InGaZnO4 (amorphous), O atom (neighbours Zn at 1.89 Å (which has 4 O), Ga at 1.89 Å (5 O), In at 2.20 Å (6 O), In at 2.49 Å (5 O); 3.98 Å from the defect) at an O vacancy holding one H (charge +1; as H on metal; the missing O was bonded to 3 In and 1 Zn; nearest metals Zn at 2.1 Å, In at 2.1 Å, In at 2.6 Å, In at 2.8 Å and Ga at 3.0 Å) / LAK ΔSCF on r2SCAN geometries (remark: not checked against measurements; a learned potential made the glass; the structure isn't a minimum in HSE06; without the cell's charged background, about 0.2 eV higher per unit of positive charge) / ΔE_B(O 1s) with respect to the pristine-film O average: -0.19 eV
monoclinic HfO2 (P21/c), Sn on Hf's site next to Sn on Hf's site, charge 0, atom: O with 2 Sn at 2.04 to 2.11 Å and 1 Hf at 2.07 Å, 2.0 Å from the defect / PBEsol ΔSCF on r2SCAN geometries (remark: such values missed their lab check) / O 1s core-level shift relative to the same site in the perfect crystal: 0.04 eV / O 1s core-level binding energy shift relative to the average over O sites in the perfect crystal: -0.19 eV
amorphous SiO2 bearing 4.1 silicon-bound CH3 groups per square nanometer, O atom (in CH2O2; bonded to C, and to Si of the surface) of reacted HCOOH (turned into C2H5O2 (with CH3 from the slab, on Si)), θ = 0.69 nm⁻² / HSE06 ΔSCF on r2SCAN+rVV10 geometries (remark: not checked against measurements; one small patch, and a learned potential made the glass; other products may be lower) / O 1s BE shift (reference: O attached to C in HCOOH vapor): -1.48 eV
TaN(001)/a-HfO2/TaN(001) (+4.8 O/nm²), O atom (bonded to 3 Hf at 2.09 to 2.15 Å; 1.9 Å from the defect's centre; 4.3 Å into the amorphous HfO2 from the electrode's outer plane) at an O vacancy (3.8 Å into the amorphous HfO2 from the electrode's outer plane) in a stack / PBEsol ΔSCF on r2SCAN geometries (remark: atoms' shifts narrowly missed their lab check; one small model of the interface; the stack has a lower, rebuilt form) / E_B(O 1s, with defect) − E_B(O 1s, same atom without defect): 0.36 eV / initial-state contribution to the O 1s core-level shift relative to the same atom without the defect: 0.42 eV / final-state relaxation contribution to the O 1s BE shift vs. the same atom with no defect: -0.06 eV
bare (0001) surface of α-Al2O3, O atom (in C4H10AlO; bonded to C and Al, and to Al of the surface) of reacted AlMe2(OiPr) (split into C4H10AlO (on Al and O) and CH3 (on Al)), θ = 0.73 nm⁻² / PBEsol ΔSCF on r2SCAN+rVV10 geometries (remark: not checked against measurements; other products may be lower) / ΔBE(O 1s) vs. O bonded to C and Al in AlMe2(OiPr)(g): 0.73 eV
non-crystalline In–Ga–Zn oxide with [In]:[Ga]:[Zn] = 4:1:1, O atom (neighbours In at 2.09 Å (which has 4 O), Zn at 2.22 Å (5 O), In at 2.22 Å (5 O), In at 2.28 Å (6 O)), pristine, quenched model 4 / HSE06 ΔSCF on r2SCAN geometries (remark: not checked against measurements; a learned potential made the glass) / ΔE_B(O 1s) with respect to the pristine-film O average: 0.42 eV
HfO2/SiO2 on Si0.75Ge0.25(001) pseudomorphically strained to Si, O atom (bonded to 3 Hf at 1.97 to 2.27 Å; 3.6 Å into the amorphous HfO2 from the SiO2/HfO2 interface nearest the channel's lower face) in a stack / PBEsol ΔSCF on HSE06 geometries (remark: atoms' shifts narrowly missed their lab check; one small model of the interface; the alloy is an ordered stand-in; a final state kept from drawing electrons into an empty level; includes this model's interface dipole) / O 1s XPS chemical shift referenced to the mean line in the interior of the amorphous SiO2 above the channel: -1.28 eV / initial-state component of the O 1s binding-energy shift, referenced to the average peak position inside the a-SiO2 on the channel's top surface: 0.02 eV / screening contribution to the O 1s binding-energy shift, referenced to the average inside the amorphous SiO2 on top of the channel: -1.30 eV
amorphous InGaZnO4 with an amorphous Al2O3 overlayer, O atom (bonded to 3 Al at 1.73 to 1.94 Å; 2.5 Å from the defect's centre; 5.1 Å into the amorphous Al2O3 from the interface) at an O vacancy (charge +2; 5.1 Å into the amorphous Al2O3 from the interface) in a stack / HSE06 ΔSCF (remark: atoms' shifts narrowly missed their lab check; one small model of the interface; includes a wider rearrangement of the stack; the band offset between the layers probably has the wrong sign) / core-level shift (CLS) of O 1s from its mean binding energy inside the pristine (defect-free) amorphous InGaZnO4: 0.84 eV
amorphous In2O3 with an amorphous HfO2 overlayer, O atom (bonded to 4 In at 2.19 to 2.26 Å; 5.6 Å into the amorphous In2O3 from the interface) in a stack / r2SCAN ΔSCF on HSE06 geometries (remark: atoms' shifts narrowly missed their lab check; one small model of the interface) / ΔBE(O 1s) vs. the amorphous In2O3 interior mean: -0.41 eV
Ga2O3 (amorphous), O atom (neighbours Ga at 1.85 Å (which has 5 O), Ga at 1.87 Å (4 O), Ga at 1.92 Å (5 O)), pristine, quenched model 3 / r2SCAN ΔSCF (remark: not checked against measurements; a learned potential made the glass) / ΔE_B(O 1s) with respect to the pristine-film O average: -0.22 eV
clean (111) surface of iridium, O atom (bonded to C and Al, and to Ir of the surface) of intact adsorbed AlMe2(OiPr), θ = 0.98 nm⁻² / r2SCAN ΔSCF on r2SCAN+rVV10 geometries (remark: not checked against measurements; partly dissociated, with a bond stretched by over 18%) / core-level O 1s binding-energy shift (relative to O bonded to C and Al in gaseous AlMe2(OiPr), after adding the adsorbate-free surface's work function): -0.21 eV / initial-state part of the O 1s shift (relative to O bonded to C and Al in gaseous AlMe2(OiPr), after adding the adsorbate-free surface's work function): 2.59 eV / final-state (screening) part of the O 1s shift (relative to O bonded to C and Al in gaseous AlMe2(OiPr), after adding the adsorbate-free surface's work function): -2.80 eV
In2O3 (amorphous), O atom (of a hydroxyl; neighbours In at 2.23 Å (which has 6 O), In at 2.26 Å (6 O), In at 2.29 Å (6 O); H at 0.973 Å; 0.97 Å from the defect) at interstitial H (charge -1; as a hydroxyl; nearest metals In at 2.7 Å, In at 2.9 Å, In at 2.9 Å, In at 3.0 Å and In at 3.2 Å) / r2SCAN ΔSCF (remark: a learned potential made the glass; the structure isn't a minimum in HSE06; it may ionize in a larger cell; metals trap two of the electrons, and in HSE06 such forms are almost never as stable as charge +1; includes a lasting rearrangement of the glass; without the cell's charged background, about 0.2 eV higher per unit of positive charge) / ΔE_B(O 1s) with respect to the pristine-film O average: 1.40 eV
amorphous InGa3Zn2O8 with an amorphous Al2O3 overlayer, O atom (bonded to 3 Al at 1.77 to 2.01 Å; 4.1 Å from the defect's centre; 4.1 Å into the amorphous Al2O3 from the interface) at an O vacancy (charge +2; 5.2 Å into the amorphous Al2O3 from the interface) in a stack / HSE06 ΔSCF (remark: atoms' shifts narrowly missed their lab check; one small model of the interface; includes this model's interface dipole) / core-level shift (CLS) of O 1s from its mean binding energy inside the pristine (defect-free) amorphous InGa3Zn2O8: 0.64 eV
clean (0001) surface of cobalt, O atom (bonded to C; one of 3 alike) of intact adsorbed Mo(CO)6, θ = 1.19 nm⁻² / r2SCAN ΔSCF on r2SCAN+rVV10 geometries (remark: not checked against measurements; at best metastable, as a reacted form is lower; a charge-transfer final state, so the main line may lie higher) / O 1s XPS chemical shift (work function of the adsorbate-free surface added) from O bound to C in gas-phase molybdenum hexacarbonyl: -2.31 eV / final-state (screening) part of the O 1s shift (relative to O bonded to C in gaseous hexacarbonylmolybdenum, after adding the adsorbate-free surface's work function): -2.25 eV
non-crystalline In–Ga–Zn oxide with [In]:[Ga]:[Zn] = 2:1:3, O atom (neighbours Zn at 1.91 Å (which has 4 O), Zn at 1.91 Å (4 O), Zn at 1.96 Å (4 O), Zn at 2.30 Å (5 O); 2.58 Å from the defect) at an O vacancy (charge +2; the missing O was bonded to 1 In and 2 Zn; nearest metals Zn at 2.2 Å, Zn at 2.3 Å, In at 2.4 Å, Zn at 3.1 Å and In at 3.1 Å) / HSE06 ΔSCF on r2SCAN geometries (remark: not checked against measurements; a learned potential made the glass; without the cell's charged background, about 0.2 eV higher per unit of positive charge) / ΔE_B(O 1s) with respect to the pristine-film O average: -0.29 eV
non-crystalline In–Ga–Zn oxide with [In]:[Ga]:[Zn] = 2:1:2, O atom (of those within 4 Å) whose 1s level changes most at an O vacancy (charge +2) / LAK ΔSCF on r2SCAN geometries (remark: not checked against measurements; a learned potential made the glass; without the cell's charged background, about 0.2 eV higher per unit of positive charge; some sites include a lasting rearrangement of the glass) / ΔE_B(O 1s) relative to the O average in the defect-free film (mean of 16 sites): 0.27 eV / O 1s BE shift vs. the defect-free film's O mean (lowest of 16 sites): -0.71 eV / O 1s core-level shift (CLS) from the mean O 1s BE of the defect-free film, maximum across 16 sites: 0.90 eV
monoclinic HfO2(010) between Mo(110) electrodes, O atom (bonded to 2 Hf at 2.02 to 2.07 Å and 1 Mo at 2.02 Å; 2.1 Å into the monoclinic HfO2(010) from the electrode's outer plane) in a stack / PBEsol ΔSCF on r2SCAN geometries (remark: atoms' shifts narrowly missed their lab check; one small model of the interface; the shift's zero is unsure by a few tenths of an eV) / O 1s binding energy shift relative to the average in monoclinic HfO2(010) at 3 to 5.5 Å from the metal: -0.79 eV / initial-state O 1s CLS vs. the mean line in m-HfO2(010) 3–5.5 Å from the metal: -0.27 eV / contribution of final-state effects to the oxygen 1s core-level shift, measured from the mean line of atoms lying 3 to 5.5 Å from the metal in monoclinic HfO2(010): -0.52 eV
amorphous SiO2 with an amorphous Y2O3 overlayer, O atom (bonded to 2 Si at 1.62 to 1.64 Å with an angle of 130°; 5.7 Å into the amorphous SiO2 from the interface) in a stack / PBEsol ΔSCF on HSE06 geometries (remark: atoms' shifts narrowly missed their lab check; one small model of the interface; includes this model's interface dipole) / ΔBE(O 1s) vs. the amorphous Y2O3 interior mean: 3.15 eV / initial-state O 1s core-level shift with respect to the average line position inside the a-Y2O3: 1.43 eV / final-state part of the O 1s CLS (vs. a-Y2O3 interior mean): 1.72 eV
Si4O5N2 on Si(001), O atom (bonded to 2 Si at 1.61 to 1.62 Å with an angle of 161°; 2.6 Å from the defect's centre; 1.2 Å into the amorphous Si4O5N2 from the interface) at interstitial O (charge 0; 0.9 Å into the Si from the interface) in a stack / HSE06 ΔSCF (remark: atoms' shifts narrowly missed their lab check; one small model of the interface) / E_B(O 1s, with defect) − E_B(O 1s, same atom without defect): 0.10 eV
SiO2-on-silicon system with (111) substrate orientation, O atom (bonded to 2 Si at 1.60 Å with an angle of 134°; 3.0 Å from the defect's centre; 5.2 Å into the amorphous SiO2 from the interface) at interstitial H (charge -1; 6.0 Å into the amorphous SiO2 from the interface) in a stack / HSE06 ΔSCF (remark: atoms' shifts narrowly missed their lab check; one small model of the interface) / E_B(O 1s, with defect) − E_B(O 1s, same atom without defect): -0.73 eV
HfSiO4-on-silicon system with (001) substrate orientation, O atom (bonded to 1 Si at 1.61 Å and 1 Hf at 1.98 Å with an angle of 148°; 5.4 Å into the amorphous HfSiO4 from the interface) in a stack / r2SCAN ΔSCF on HSE06 geometries (remark: atoms' shifts narrowly missed their lab check; one small model of the interface) / ΔBE(O 1s) vs. the amorphous HfSiO4 interior mean: -0.55 eV